- Rb3As (space group P63/mmc): DFT (PBEsol) bulk modulus 12 GPa
- Ag1 Au1 In1 Sn1 (space group P3m1): r2SCAN meta-GGA density of states within about 0.2 eV of the Fermi energy 0.321 states/eV per atom, Fermi velocity averaged over the Fermi surface 10.85 10⁵ m/s
- BeTe (space group F-43m): r2SCAN meta-GGA atomic volume 23 Å^3/atom
- Ag2 Au1 In1 (space group P-6m2): r2SCAN meta-GGA (remark: doubtful) density of states within about 0.2 eV of the Fermi energy 0.308 states/eV per atom, Fermi velocity averaged over the Fermi surface 9.071 10⁵ m/s